With DFT-r2SCAN, we obtain for Y2Mo2C3 (space group C2/m) a net spin moment of 0.00 Bohr magnetons per atom.